Simulation summary

an adlayer of TiCp on Al-terminated Al3Ti(110), 1.4 nm² cell
functional: r²SCAN+rVV10//rev-vdW-DF2
remark: not checked against measurements; may include the slab's own magnetism; the program warned about an electronic state
integral formation energy per adsorbate at 1.4 nm⁻², Ti(s)/CH4(g)/H2(g) references: 4.39 eV

CH3O adlayer on Si-terminated Mo3Si(110), periodic surface cell of 1.35 square nanometres
functional: optB88-vdW//rev-vdW-DF2
remark: not checked against measurements; the surface itself rearranges; at best metastable in rev-vdW-DF2; may be far too high, as forms that rebuild the surface were set aside
average formation energy per adsorbate at a coverage of 13.3 nm⁻², relative to gas-phase CH4, H2O and H2: 0.90 eV
average formation energy per adsorbate at a coverage of 14.0 nm⁻², relative to gas-phase CH4, H2O and H2: 1.15 eV

Me-amd adlayer on Ru(10-15), 1.69 nm² cell, Me-amd: N,N'-dimethylacetamidinate
functional: optB88-vdW//rev-vdW-DF2
remark: not checked against measurements
average formation energy per adsorbate at a coverage of 0.6 nm⁻², relative to gas-phase CH4, NH3 and H2: 1.80 eV
average formation energy per adsorbate at a coverage of 1.2 nm⁻², relative to gas-phase CH4, NH3 and H2: 2.00 eV
average formation energy per adsorbate at a coverage of 1.8 nm⁻², relative to gas-phase CH4, NH3 and H2: 2.08 eV
average formation energy per adsorbate at a coverage of 2.4 nm⁻², relative to gas-phase CH4, NH3 and H2: 2.16 eV
average formation energy per adsorbate at a coverage of 3.0 nm⁻², relative to gas-phase CH4, NH3 and H2: 2.31 eV
average formation energy per adsorbate at a coverage of 3.5 nm⁻², relative to gas-phase CH4, NH3 and H2: 2.52 eV

SiF on Pt(111), periodic surface cell of 1.29 square nanometres
functional: r²SCAN+rVV10//rev-vdW-DF2
remark: the surface itself rearranges; at best metastable in rev-vdW-DF2; may be far too high, as forms that rebuild the surface were set aside
average formation energy per adsorbate at a coverage of 9.3 nm⁻², relative to gas-phase HF, SiH4 and H2: -3.16 eV
average formation energy per adsorbate at a coverage of 10.1 nm⁻², relative to gas-phase HF, SiH4 and H2: -2.98 eV

atomic I adlayer on Hf/N-terminated HfN(100), periodic surface cell of 1.03 square nanometres
functional: optB88-vdW//rev-vdW-DF2
remark: not checked against measurements; the program warned about an electronic state
E_f per adsorbate at 1.0 nm⁻² (average, referenced to I2(g)): -2.71 eV
E_f per adsorbate at 1.9 nm⁻² (average, referenced to I2(g)): -2.63 eV
E_f per adsorbate at 2.9 nm⁻² (average, referenced to I2(g)): -2.57 eV
E_f per adsorbate at 3.9 nm⁻² (average, referenced to I2(g)): -2.53 eV
E_f per adsorbate at 4.9 nm⁻² (average, referenced to I2(g)): -2.52 eV
E_f per adsorbate at 5.8 nm⁻² (average, referenced to I2(g)): -2.35 eV

Br-covered W(110) surface (atomic Br adlayer), periodic surface cell of 1.14 square nanometres
functional: r²SCAN+rVV10//rev-vdW-DF2
E_f per adsorbate at 0.9 nm⁻² (average, referenced to Br2(g)): -2.95 eV
E_f per adsorbate at 2.6 nm⁻² (average, referenced to Br2(g)): -2.96 eV
E_f per adsorbate at 3.5 nm⁻² (average, referenced to Br2(g)): -2.97 eV
E_f per adsorbate at 5.3 nm⁻² (average, referenced to Br2(g)): -2.88 eV
E_f per adsorbate at 7.0 nm⁻² (average, referenced to Br2(g)): -2.71 eV
E_f per adsorbate at 7.9 nm⁻² (average, referenced to Br2(g)): -2.58 eV

atomic I adlayer on Al/Rh-terminated RhAl(110), periodic surface cell of 1.01 square nanometres
functional: optB88-vdW//rev-vdW-DF2
remark: not checked against measurements; at best metastable in rev-vdW-DF2
E_f per adsorbate at 8.9 nm⁻² (average, referenced to I2(g)): -1.07 eV

an adlayer of NH2 on Si-terminated tetragonal MoSi2(112), 1.24 nm² cell
functional: optB88-vdW//rev-vdW-DF2
remark: not checked against measurements; the surface itself rearranges; at best metastable in rev-vdW-DF2
mean formation energy per adsorbate at 16.9 per nm², against NH3(g) and H2(g): -0.14 eV
mean formation energy per adsorbate at 17.7 per nm², against NH3(g) and H2(g): -0.04 eV

γ-TiAl(110) (Al termination) with a C2H5 adlayer, periodic surface cell of 1.37 square nanometres
functional: optB88-vdW//rev-vdW-DF2
remark: not checked against measurements; the surface itself rearranges; may be far too high, as forms that rebuild the surface were set aside
mean formation energy per adsorbate at 8.8 per nm², against CH4(g) and H2(g): 1.50 eV

atomic N adlayer on Ni/Si-terminated NiSi(111), periodic surface cell of 1.16 square nanometres
functional: optB88-vdW//rev-vdW-DF2
remark: not checked against measurements; the surface itself rearranges
E_f per adsorbate at 5.2 nm⁻² (average, referenced to N2(g)): -0.71 eV
E_f per adsorbate at 10.4 nm⁻² (average, referenced to N2(g)): -0.72 eV
E_f per adsorbate at 15.5 nm⁻² (average, referenced to N2(g)): -0.50 eV

CH3CH(CH2)CH3 on CoAl(110) with mixed Al/Co termination, periodic surface cell of 0.91 square nanometres
functional: rev-vdW-DF2
remark: not checked against measurements
mean formation energy per adsorbate at 1.1 per nm², against CH4(g) and H2(g): 1.97 eV
mean formation energy per adsorbate at 2.2 per nm², against CH4(g) and H2(g): 1.95 eV
mean formation energy per adsorbate at 3.3 per nm², against CH4(g) and H2(g): 2.00 eV
mean formation energy per adsorbate at 4.4 per nm², against CH4(g) and H2(g): 2.04 eV
mean formation energy per adsorbate at 5.5 per nm², against CH4(g) and H2(g): 2.69 eV

an adlayer of atomic Ni on Si-terminated NiSi2(111), 1.15 nm² cell
functional: r²SCAN+rVV10//rev-vdW-DF2
remark: not checked against measurements; lies above a mixture of thinner and denser layers in rev-vdW-DF2
adlayer formation energy per adsorbate at 5.2/nm², with bulk Ni as the reference state: -0.17 eV

an adlayer of atomic O on Si-terminated Mo5Si3(110), 1.01 nm² cell
functional: RPBE//rev-vdW-DF2
remark: not checked against measurements; lies above a mixture of thinner and denser layers in rev-vdW-DF2
E_f per adsorbate at 11.9 nm⁻² (average, referenced to O2(g)): -2.93 eV

Si-terminated RhSi(011) surface (MnP type, axes b < a < c) with adsorbed N atoms, periodic surface cell of 1.58 square nanometres
functional: optB88-vdW//rev-vdW-DF2
remark: not checked against measurements
E_f per adsorbate at 0.6 nm⁻² (average, referenced to N2(g)): 0.66 eV

N(CH3)2 on NiAl(110) with mixed Al/Ni termination, periodic surface cell of 0.94 square nanometres
functional: r²SCAN+rVV10//rev-vdW-DF2
remark: not checked against measurements; a forced packing, past saturation; may be far too high, as forms that rebuild the surface were set aside
average formation energy per adsorbate at a coverage of 8.5 nm⁻², relative to gas-phase CH4, NH3 and H2: 3.59 eV

layer of W adatoms on the Si-terminated (112) surface of tetragonal WSi2, periodic surface cell of 1.24 square nanometres
functional: RPBE//rev-vdW-DF2
remark: not checked against measurements; the surface itself rearranges; at best metastable in rev-vdW-DF2; lies above a mixture of thinner and denser layers in rev-vdW-DF2
adlayer formation energy per adsorbate at 6.4/nm², with bulk W as the reference state: 1.03 eV

Cl-covered NbSi2(10-12) surface with Si termination (atomic Cl adlayer), periodic surface cell of 1.53 square nanometres
functional: r²SCAN+rVV10//rev-vdW-DF2
remark: not checked against measurements; the surface itself rearranges; may be far too high, as forms that rebuild the surface were set aside
E_f per adsorbate at 12.4 nm⁻² (average, referenced to Cl2(g)): -1.72 eV

NH2-covered Si-terminated ZrSi2(021) (c < a < b setting), periodic surface cell of 0.92 square nanometres
functional: rev-vdW-DF2
remark: not checked against measurements
mean formation energy per adsorbate at 1.1 per nm², against NH3(g) and H2(g): -1.48 eV
mean formation energy per adsorbate at 4.4 per nm², against NH3(g) and H2(g): -1.02 eV
mean formation energy per adsorbate at 6.6 per nm², against NH3(g) and H2(g): -0.83 eV

layer of C adatoms on ScSi(010) with Sc/Si termination (c < a < b setting), periodic surface cell of 1.16 square nanometres
functional: rev-vdW-DF2
remark: not checked against measurements; the surface itself rearranges
mean formation energy per adsorbate at 12.0 per nm², against CH4(g) and H2(g): 2.06 eV

Si-terminated IrSi(011) surface with adsorbed F atoms (lattice axes b < a < c), periodic surface cell of 1.57 square nanometres
functional: RPBE//rev-vdW-DF2
remark: not checked against measurements; the surface itself rearranges
E_f per adsorbate at 5.7 nm⁻² (average, referenced to F2(g)): -3.89 eV
E_f per adsorbate at 6.4 nm⁻² (average, referenced to F2(g)): -3.78 eV

adlayer of atomic Si on Si-terminated C49-TiSi2(021) (axes a < c < b), periodic surface cell of 1.36 square nanometres
functional: optB88-vdW//rev-vdW-DF2
remark: not checked against measurements; at best metastable in rev-vdW-DF2
mean formation energy per adsorbate at 14.7 per nm², against SiH4(g) and H2(g): -0.07 eV
mean formation energy per adsorbate at 18.4 per nm², against SiH4(g) and H2(g): 0.12 eV

CH3C adlayer on Al-terminated Al3Ta(110), periodic surface cell of 1.4 square nanometres
functional: r²SCAN+rVV10//rev-vdW-DF2
remark: not checked against measurements; the surface itself rearranges; at best metastable in rev-vdW-DF2; may be too high, as it was run without spin
mean formation energy per adsorbate at 10.0 per nm², against CH4(g) and H2(g): 2.93 eV

C5H5 adsorbate layer on the molybdenum (111) surface, periodic surface cell of 1.2 square nanometres
functional: RPBE//rev-vdW-DF2
remark: not checked against measurements; a forced packing, past saturation
mean formation energy per adsorbate at 5.0 per nm², against CH4(g) and H2(g): 6.83 eV
mean formation energy per adsorbate at 5.8 per nm², against CH4(g) and H2(g): 11.12 eV

N-covered Ni(111) surface (atomic N adlayer), periodic surface cell of 0.85 square nanometres
functional: optB88-vdW//rev-vdW-DF2
remark: not checked against measurements; lies above a mixture of thinner and denser layers in rev-vdW-DF2
E_f per adsorbate at 11.8 nm⁻² (average, referenced to N2(g)): 0.28 eV
E_f per adsorbate at 17.7 nm⁻² (average, referenced to N2(g)): 1.27 eV

an adlayer of atomic F on Co/Si-terminated CoSi(100), 1.17 nm² cell
functional: optB88-vdW//rev-vdW-DF2
remark: not checked against measurements
E_f per adsorbate at 0.9 nm⁻² (average, referenced to F2(g)): -3.90 eV
E_f per adsorbate at 2.6 nm⁻² (average, referenced to F2(g)): -3.90 eV
E_f per adsorbate at 5.1 nm⁻² (average, referenced to F2(g)): -3.85 eV

CH3O adlayer on the Si-terminated TiSi(210) surface (b < c < a), periodic surface cell of 0.97 square nanometres
functional: rev-vdW-DF2
remark: not checked against measurements
average formation energy per adsorbate at a coverage of 9.2 nm⁻², relative to gas-phase CH4, H2O and H2: 0.27 eV
average formation energy per adsorbate at a coverage of 10.3 nm⁻², relative to gas-phase CH4, H2O and H2: 0.43 eV

adlayer of EtCp on Si-terminated CoSi2(111), periodic surface cell of 1.12 square nanometres
functional: RPBE//rev-vdW-DF2
remark: not checked against measurements
mean formation energy per adsorbate at 0.9 per nm², against CH4(g) and H2(g): 8.43 eV
mean formation energy per adsorbate at 1.8 per nm², against CH4(g) and H2(g): 8.63 eV
mean formation energy per adsorbate at 2.7 per nm², against CH4(g) and H2(g): 8.73 eV
mean formation energy per adsorbate at 3.6 per nm², against CH4(g) and H2(g): 8.90 eV

Si-covered Rh(111) surface (atomic Si adlayer), periodic surface cell of 1.01 square nanometres
functional: optB88-vdW//rev-vdW-DF2
mean formation energy per adsorbate at 1.0 per nm², against SiH4(g) and H2(g): -1.37 eV
mean formation energy per adsorbate at 4.0 per nm², against SiH4(g) and H2(g): -1.35 eV
mean formation energy per adsorbate at 6.0 per nm², against SiH4(g) and H2(g): -1.31 eV
mean formation energy per adsorbate at 7.9 per nm², against SiH4(g) and H2(g): -1.29 eV
mean formation energy per adsorbate at 9.9 per nm², against SiH4(g) and H2(g): -1.19 eV
mean formation energy per adsorbate at 11.9 per nm², against SiH4(g) and H2(g): -1.05 eV

an adlayer of atomic O on Ir(211), 1.09 nm² cell
functional: RPBE//rev-vdW-DF2
E_f per adsorbate at 0.9 nm⁻² (average, referenced to O2(g)): -2.28 eV
E_f per adsorbate at 3.7 nm⁻² (average, referenced to O2(g)): -2.01 eV
E_f per adsorbate at 5.5 nm⁻² (average, referenced to O2(g)): -1.68 eV
E_f per adsorbate at 7.3 nm⁻² (average, referenced to O2(g)): -1.53 eV
E_f per adsorbate at 9.1 nm⁻² (average, referenced to O2(g)): -1.36 eV
E_f per adsorbate at 11.0 nm⁻² (average, referenced to O2(g)): -1.18 eV

Cl-covered RuAl(100) surface with Al termination (atomic Cl adlayer), periodic surface cell of 1.07 square nanometres
functional: rev-vdW-DF2
remark: not checked against measurements
E_f per adsorbate at 11.2 nm⁻² (average, referenced to Cl2(g)): -1.96 eV

adlayer of atomic H on Al/Cu-terminated θ-CuAl2(101), periodic surface cell of 1.41 square nanometres
functional: r²SCAN+rVV10//rev-vdW-DF2
remark: not checked against measurements
E_f per adsorbate at 0.7 nm⁻² (average, referenced to H2(g)): -0.41 eV
E_f per adsorbate at 4.3 nm⁻² (average, referenced to H2(g)): -0.43 eV
E_f per adsorbate at 6.4 nm⁻² (average, referenced to H2(g)): -0.33 eV
E_f per adsorbate at 21.3 nm⁻² (average, referenced to H2(g)): -0.07 eV

(100) facet of TiN, N/Ti-terminated, with adsorbed N atoms, periodic surface cell of 1.07 square nanometres
functional: rev-vdW-DF2
remark: not checked against measurements
E_f per adsorbate at 0.9 nm⁻² (average, referenced to N2(g)): 1.00 eV